Q: What does HSE06 on r2SCAN geometries give for Se-doped InGaZnO4 (R3m, 2.78% of O sites substituted, 1.4×10²¹ cm⁻³) (crystal with Ga and Zn in separate layers, periodic array of neutral dopants, site beside 1 Ga and 3 Zn, at the undoped r2SCAN lattice, site symmetry m, no spin-orbit coupling) (remark: not checked against measurements)?
A: The calculated band gap of the pristine host is 2.995 eV.

Task: estimate the r2SCAN+rVV10//rev-vdW-DF2 result for the overall reaction Mo(PF3)6(g) + 2 SiH3N(CH3)2(g) = MoSi2(s) + 2 HN(CH3)2(g) + 6 PF3(g) + 2 H2(g) (remark: this method missed its lab check, putting depositions too far uphill).
Answer: electronic contribution to the reaction energy 3.05 eV, reaction free energy ΔG(T = 200 °C, pi = 1 bar for each gas) -2.25 eV, reaction free energy ΔG(T = 300 °C, pi = 1 bar for each gas) -3.28 eV and reaction free energy ΔG(T = 400 °C, pi = 1 bar for each gas) -4.29 eV